First-principles data

Task: estimate the WC result for luzonite-type InGa₃N₄ (remark: doubtful: it includes the strain energy of another functional's geometry).
Answer: excess enthalpy over a mechanical mixture of F4̄3m InN and F4̄3m GaN 40.55 meV per atom

Task: estimate the DFT (PBEsol) result for InGaN₂ in P4̄m2.
Answer: excess enthalpy over a mechanical mixture of F4̄3m InN and F4̄3m GaN 46.99 meV per atom